With r2SCAN+U, we obtain for Ni₅ZrO₄(BO₃)₂ (No. 26) a mean electron mass of 2.10 electron masses. Calculations on RbNaAgSb (No. 11) with r2SCAN+rVV10 yield a mean electron mass of 0.30 electron masses. With DFT-r2SCAN, we obtain for chalcopyrite AgInS₂ a mean electron mass of 0.15 electron masses. With r2SCAN+rVV10, we obtain for C₁₆H₁₂FNO₂S (No. 2) a mean electron mass of 6.90 electron masses. Calculations on RbEuO2 (R-3m) with DFT-r2SCAN yield a mean electron mass of 8.90 electron masses. Calculations on CmAsO₄ (No. 88) with DFT-r2SCAN yield a mean electron mass of 0.52 electron masses. Calculations on Sr₃(BH₄)₃(BO₃) (No. 36) with DFT-r2SCAN yield a mean electron mass of 0.84 electron masses. Calculations on C₂H₈NBr (No. 11) with r2SCAN+rVV10 yield a mean electron mass of 0.78 electron masses.